Formula & Case & Functional & Q$_{Bader}$(Ge), mean [e] & Q$_{Bader}$(Zr), mean [e] & Q$_{Bader}$(Sn), mean [e] & Q$_{Bader}$(O), mean [e] \\
\hline
Ge/Sn-codoped ZrO$_2$ in the antipolar Pbca phase, 6.25 cation% Ge and 6.25 cation% Sn & fully relaxed, single Zr$_{28}$Ge$_2$Sn$_2$O$_{64}$ SQS & r²SCAN+rVV10 & 2.48 & 2.69 & 2.59 & -1.34 \\